Calculated properties

## Sc2InN (P63/mmc)
hybrid DFT (HSE06) results
average DOS within approximately ±0.2 eV of the Fermi level: 0.431 states/eV per atom

## BaCuAs2 (Cmcm, #63), biaxially strained by -1% in the (001) plane
DFT (r2SCAN) results
average DOS within approximately ±0.2 eV of the Fermi level: 0.319 states/eV per atom
total energy per atom referenced to zero strain: 1.750 meV per atom
average of the two in-plane principal stresses (tension taken as positive): -1.194 GPa